Calculated properties

formula	symmetry	functional	direction-averaged hole mass m_h (harmonic mean) [m₀]
CsScO2	P63/mmc	r2SCAN+SOC	1.036